Task: estimate the DFT-r2SCAN result for rhombohedral SnNi2Co2Mn2Ge [R-3m].
Answer: maximum on-site magnetic moment 3.54 μ_B, μ_0M_s 1.21 T, magnitude of the spin polarization at the Fermi level 35 % and energy of the lowest non-ferromagnetic order relative to the ferromagnetic state 10 meV per magnetic atom

Task: estimate the r²SCAN+rVV10 result for orthorhombic Gd3NTe3 [Cmce].
Answer: maximum on-site magnetic moment 6.85 μ_B, μ_0M_s 0.00 T and energy of the lowest non-ferromagnetic order relative to the ferromagnetic state -3 meV per magnetic atom

Task: estimate the DFT-r2SCAN result for Cr2Mo3O12 [C2/c].
Answer: maximum on-site magnetic moment 2.31 μ_B, μ_0M_s 0.00 T and energy of the lowest non-ferromagnetic order relative to the ferromagnetic state -17 meV per magnetic atom

Q: What does DFT-r2SCAN give for orthorhombic AuAg24Sr7F48 [Cmm2] (remark: the magnetic order is undecided)?
A: The maximum on-site magnetic moment is 0.46 μ_B and the μ_0M_s is 0.06 T.

Q: What does DFT-r2SCAN give for monoclinic Sc8CeGe2S8 [P2/m] (remark: the magnetic order is undecided)?
A: The maximum on-site magnetic moment is 0.97 μ_B, the μ_0M_s is 0.03 T and the magnitude of the spin polarization at the Fermi level is 19 %.

Task: estimate the r²SCAN+rVV10 result for Cr2ZrTe4 [P21/m].
Answer: maximum on-site magnetic moment 3.62 μ_B, μ_0M_s 0.00 T, magnitude of the spin polarization at the Fermi level 0.00 % and energy of the lowest non-ferromagnetic order relative to the ferromagnetic state -5 meV per magnetic atom

Task: estimate the DFT-r2SCAN result for monoclinic Ti5O9 [Cm] (remark: the magnetic order is undecided).
Answer: maximum on-site magnetic moment 0.34 μ_B, μ_0M_s 0.15 T, magnitude of the spin polarization at the Fermi level 100 % and energy of the lowest non-ferromagnetic order relative to the ferromagnetic state 3.9 meV per magnetic atom

Q: What does DFT-r2SCAN give for tetragonal AlFe2Li [I4/mmm] (remark: the magnetic order is undecided)?
A: The maximum on-site magnetic moment is 2.67 μ_B, the μ_0M_s is 0.00 T, the magnitude of the spin polarization at the Fermi level is 0.00 % and the energy of the lowest non-ferromagnetic order relative to the ferromagnetic state is -4 meV per magnetic atom.

Q: What does DFT-r2SCAN give for Fe3Rh [P4/nmm] (remark: the magnetic order is undecided)?
A: The maximum on-site magnetic moment is 3.12 μ_B, the μ_0M_s is 2.18 T, the magnitude of the spin polarization at the Fermi level is 53 % and the energy of the lowest non-ferromagnetic order relative to the ferromagnetic state is 2 meV per magnetic atom.
In the lab, Fe0.75Rh0.25 (alloy) shows a saturation moment per atom of 2.39 μB (0 K).

Q: What does r²SCAN+U give for tetragonal PdNi16Mg15O32 [I4/mmm]?
A: The maximum on-site magnetic moment is 1.65 μ_B, the μ_0M_s is 0.00 T and the energy of the lowest non-ferromagnetic order relative to the ferromagnetic state is -121 meV per magnetic atom.

Q: What does r²SCAN+U give for triclinic InMn7Ag7GdF48 [P1] (remark: the magnetic order is undecided)?
A: The maximum on-site magnetic moment is 6.79 μ_B, the μ_0M_s is 0.29 T and the energy of the lowest non-ferromagnetic order relative to the ferromagnetic state is -13.6 meV per magnetic atom.

Task: estimate the DFT-r2SCAN result for Ni2Pd5 [P-3].
Answer: maximum on-site magnetic moment 1.19 μ_B, μ_0M_s 0.00 T, magnitude of the spin polarization at the Fermi level 0.00 % and energy of the lowest non-ferromagnetic order relative to the ferromagnetic state -5 meV per magnetic atom